Simulation summary

Formula & System & Method & Remark & Principal ²⁹Si hyperfine value (smallest in size) [MHz] & Principal ²⁹Si hyperfine value (middle in size) [MHz] & Principal ²⁹Si hyperfine value (largest in size) [MHz] \\
\hline
beta-silicon nitride & substitutional Zn on the Si site, charge -1, spin 1/2, about Cs symmetry, nucleus: Si with 4 N at 1.72 to 1.74 Å, 1.74 Å from the atom with the most spin, mean of 2 alike & HSE & the isotropic part lacks core polarization & 28.3 & 28.5 & 29.4 \\
silicon-I & N-vacancy complex (N$_\text{Si}$–V$_\text{Si}$), charge 0, spin 1/2, about Cs symmetry, nucleus: Si with 4 Si at 2.35 to 2.37 Å, 3.82 Å from the atom with the most spin, mean of 2 alike & HSE & the isotropic part lacks core polarization & -24.1 & -25.1 & -38.5 \\